Simulation summary

crystal	space group	system	theory	remark	result
WO2F* → WOF* + O* on W(110)	-	-	rev-vdW-DF2	this method puts whole depositions too far uphill	ΔrE for separately adsorbed species -0.70 eV
vitreous Al3O3N	-	one H2 molecule	transition-state theory on PBE0-D3(BJ) on r2SCAN+rVV10 geometries	not checked against measurements; a learned potential made the glass; for the intact gas, which may also react with the glass; uncertain by an order of magnitude or more; a real film may be far more permeable	log10 of the permeation coefficient in mol/(m·s·Pa) (low-pressure limit, 25 °C, median of 5 cells) -51.0; log10 of the permeation coefficient in mol/(m·s·Pa) (low-pressure limit, 200 °C, median of 5 cells) -37.2; log10 of the permeation coefficient in mol/(m·s·Pa) (low-pressure limit, 400 °C, median of 5 cells) -30.3
vitreous SiO2	-	one Ar atom, at rest in the deepest energy well of a single cell, centered 3.12 Å from the closest atom of the undisturbed matrix, with a closest contact of 3.15 Å between Ar and O	r2SCAN+rVV10	a learned potential made the glass	highest harmonic vibrational wavenumber of the guest in the rigid glass 90 1/cm; 2nd highest harmonic frequency of the guest (host atoms fixed) 70 1/cm
rutile cell of 8 TiO2 formula units with substitution of 2 Al for Ti and 2 F for O	-	lowest-energy arrangement identified, zero stress, space group Cm (No. 8), axes of the ideal rutile cell with a ≤ b	PBEsol on r2SCAN+rVV10 geometries	not checked against measurements	a-axis Born effective charge averaged over the O atoms -2.54 e; mean Born effective charge Z*bb of O -2.54 e; average Born effective charge of O along the c axis -3.15 e; a-axis Born effective charge averaged over the F atoms -1.49 e; mean Born effective charge Z*bb of F -1.49 e; average Born effective charge of F along the c axis -1.53 e
bare (001) surface of monoclinic HfO2	-	etch step *OH + *OH → *O + H2O(g) (H2O forming from OH and a neighbouring OH; once the site has reacted with 2 HBr), A = 1.06 nm² per surface cell	RPBE//r2SCAN+rVV10	not checked against measurements; the initial surface may have a lower form; the product is barely a minimum; the surface is metastable, as it has a lower form	barrier for the reverse step, starting from the adsorbed products 0.02 eV
amorphous gallium-zinc oxide (5:1 Ga:Zn)	-	O atom (neighbours Ga at 1.80 Å (which has 3 O), Ga at 1.85 Å (5 O), Zn at 2.07 Å (5 O); 3.24 Å from the defect) at an O vacancy holding one H (charge 0; as H on metal; the missing O was bonded to 3 Ga; nearest metals Ga at 1.5 Å, Ga at 1.8 Å, Ga at 2.1 Å, Ga at 3.2 Å and Ga at 3.7 Å)	DFT-r2SCAN	a learned potential made the glass; this form is never the stable one in HSE06	site-projected s spin magnetisation (PAW sphere) 0.003 electrons; p spin population ρp inside the atom's PAW sphere 0.054 electrons
gaseous Cu(C8H13N2)2 (C8H13N2 has SMILES CN=C(C)C=C1CCC[N-]1)	-	from the crystal with space group Pbca, 8 formula units per primitive cell, an ordered model of a disordered crystal	rev-vdW-DF2	-	net dipole moment 0.12 D; ⟨Cu–N⟩ 1.956 Å
SiH3SiH2SiH2 adsorbate on NiSi2(111), Si-terminated	-	-	rev-vdW-DF2	some starts fell apart, so it may be short-lived	shortest adsorbate-surface Si-Si bond length 2.35 Å; d(Si–H) in the adsorbate 1.50 Å; longest Si-Si bond length in the adsorbate 2.36 Å
hydrogen-covered germanium (110) surface	-	reaction SiH2Cl2(g) + H* → SiHCl2* + H2(g) (exchange with a surface group; the two bonds swap partners) at a surface Ge atom, lateral cell area of 1.36 nm²	transition-state theory on HSE06-D3(BJ)//r2SCAN+rVV10	not checked against measurements	log₁₀ of the rate of crossing the barrier from the gas, per free site, in s⁻¹, at p = 1 Torr and T = 300 °C -14.2; log₁₀ of the rate of crossing the barrier from the gas, per free site, in s⁻¹, at p = 1 Torr and T = 400 °C -11.8; log₁₀ of the rate of crossing the barrier from the gas, per free site, in s⁻¹, at p = 1 Torr and T = 500 °C -10.0; log₁₀ of the first-order rate constant for reaction from the adsorbed state, in s⁻¹, at 300 °C -6.0; log₁₀ of the first-order rate constant for reaction from the adsorbed state, in s⁻¹, at 400 °C -3.3; log₁₀ of the first-order rate constant for reaction from the adsorbed state, in s⁻¹, at 500 °C -1.3
first transition state in the aqueous cleavage of the B-O bond of [B(OH)F2-OSiH3]⁻ (a cluster model of borosilicate glass) by HF2⁻	-	3 further explicit waters, etchant at 1 mol/L, dissociative path; at this point: B-O breaks and H transfer	ωB97M-V/SMD//B3LYP-D4	continuum solvation is poor at so high a charge	B–O(leaving group) Wiberg bond index 0.16; q_IAO(central B) 1.07 e; leaving O atom charge (IAO) -0.88 e
SiH2(NHtBu)2 adsorbed on Si0.5Ge0.5(100)-(2×1), with one H on each dimer atom	-	coverage 0.41 per nm², intact	HSE06-D3//r2SCAN+rVV10	not checked against measurements; one random arrangement of the alloy	adsorption energy E_ads (negative = exothermic) -0.69 eV
a-InGaZnO (In:Ga:Zn = 1:2:1)	-	Zn atom (bonded to 4 O; 2.54 Å from the defect) at interstitial H (charge -1; as a hydroxyl; nearest metals Zn at 2.5 Å, Zn at 2.5 Å, Zn at 2.5 Å, Ga at 3.2 Å and Ga at 3.2 Å)	DFT-r2SCAN	not checked against measurements; a learned potential made the glass; metals trap two of the electrons, and in HSE06 such forms are almost never as stable as charge +1; includes a lasting rearrangement of the glass; without the cell's charged background, about 0.2 eV higher per unit of positive charge; with the core hole its sign may differ	Zn 1s binding energy shift in the initial-state approximation, relative to the Zn mean in the pristine film 0.38 eV; initial-state contribution to the Zn 1s binding energy shift, referenced to the same atom with no defect present 0.39 eV
bare Cu(100)	-	ordered monolayer of the thiol C18H38S (R-SH → RS* + ½ H2, R = octadecyl), 4.51 molecules per nm², 2 per cell	optB88-vdW on rev-vdW-DF2 geometries	not checked against measurements; noisy by about 0.05 eV	bare-surface work function Φ0 4.83 eV
gaseous CO	-	name: carbon monoxide	binary-encounter-Bethe (BEB) theory on Hartree-Fock orbitals with an ωB97M-V threshold	not checked against measurements	total electron impact ionisation cross-section at 15 eV 0.0359 Å²; total electron impact ionisation cross-section at 20 eV 0.406 Å²; total electron impact ionisation cross-section at 30 eV 1.29 Å²; total electron impact ionisation cross-section at 50 eV 2.19 Å²; total electron impact ionisation cross-section at 70 eV 2.52 Å²; total electron impact ionisation cross-section at 100 eV 2.62 Å²
aqueous cleavage of the Si-O bond of Si((CH2)3NH2)(OH)2-OSiH3 (a cluster model of a low-k film or a silane's monolayer) by HF with H3O⁺	-	associative alternative to the most favorable pathway found, 1 M etchant as a preformed complex, 3 added explicit waters	LC-ωPBE-D3(BJ)/SMD//B3LYP-D4	this method missed its lab check	ΔG‡ at 25 °C (maximum rise in G from the reactants or any prior minimum) 55.2 kJ mol⁻¹
reaction Ir(cod)(Cp)* → Ir(cyclo[CCH2CH2CHCHCH2CH2CH])(Cp)* + H* on Ir(111)	-	cod: 1,5-cyclooctadiene	RPBE//rev-vdW-DF2	-	TS energy vs. gas-phase reactant 1.96 eV
elementary step CCO* → C2* + O* on O-covered Mo(110) with 10.7 preadsorbed O atoms per nm²	-	lateral cell area: 1.12 nm²	rev-vdW-DF2	this method missed its lab check on clean surfaces' barriers; the layer rearranges into a higher form than its reference, and a lower one may exist; the layer has a lower arrangement that the search missed; the barrier may be too high, as the path starts above the reactants' lowest state	activation energy of the reverse reaction from the separately adsorbed products 2.15 eV
B3-type Al0.75Sc0.25N:Si with cation-site occupancies of 18.8% Si and 6.25% compensating vacancies	-	fully relaxed, single Al24Sc12Si9N48 SQS	DFT-PBEsol	not checked against measurements	energy above the wurtzite phase 63.8 meV per formula unit
amorphous Al2O3 with 7.2 OH/nm²	-	reaction [C6H6N]* + WCl5 → Cl* + [C6H6N]WCl4 at a full inhibitor layer of aniline (bound by aniline + OH* → C6H6N* + H2O; 4.5 per nm²), less one molecule per cell,, slab cell with a surface area of 1.11 nm²	HSE06-D3(BJ)//r2SCAN+rVV10	not checked against measurements; one patch of a glass that a learned potential made; the slab has a lower form	reaction energy between isolated reactants and isolated products -0.53 eV
reaction ZnCl2(cr) = ZnCl2(g)	-	framework structure, space group Pna21, 4 formula units per primitive cell	r2SCAN-D4//rev-vdW-DF2	the same calculation in rev-vdW-DF2 missed its lab check on differences between like compounds	static energy of sublimation ΔE_sub, phonons and molecular vibrations excluded 147.8 kJ mol⁻¹; heat of sublimation at 298 K 144.4 kJ mol⁻¹; ΔE_disp (D4 part of the static sublimation energy) 21.4 kJ mol⁻¹
adsorbate-free Rh (111) facet	-	C atom (bonded to H, 2 C and Ru; C-C 1.41 to 1.43 Å, C-Ru 2.28 Å; one of 3 alike) of intact adsorbed Ru(EtCp)2, adsorbed at a surface density of 1.01 × 10¹⁴ per cm²	PBEsol ΔSCF on r2SCAN+rVV10 geometries	its lab check passed, but had no case like this; partly dissociated, with a bond stretched by over 18%	C 1s binding energy (referenced to the Fermi level, calibrated to one measured line) 284.67 eV
ZrSiTe	P4/nmm	r2SCAN structure	DFT-r2SCAN	without dispersion, so weakly bound layers or chains may lie too far apart	vF (Fermi-surface average) 7.25 ×10⁵ m/s
TiO2 in the rutile structure with Ti partially replaced by Sc and P (1 and 1, respectively, in 8 formula units)	-	energetically preferred among the configurations studied, no residual stress, space group No. 8 (Cm), a ≤ b (ideal rutile host axes), monodomain at 0 K with strain held fixed	r2SCAN+rVV10 with PBEsol's Born charges and ε∞	this method missed its lab check; the cell is polar, so this may be a frozen ferroelectric's response; undoped rutile TiO2 comes out much too soft	differential permittivity along b averaged over fields from −1 to +1 MV/cm 109; induced polarization along b at 1 MV/cm (stiffer sense) 7.96 μC/cm2; charged energy density for a b-axis field of 1 MV/cm with the dielectrically stiffer polarity 3.76 J/cm³; induced polarization ΔP at E = 1 MV/cm in the more polarizable sense of b 11.09 μC/cm2; b-axis energy storage density (ESD) at 1 MV/cm in the softer sense 5.58 J/cm³
formation of the MoOF⁺/F⁻ ion pair in electron collisions with free MoOF2 molecules	-	-	ωB97M-V//ωB97X-D3(BJ)	not checked against measurements	thermochemical threshold Eth(0 K) 10.64 eV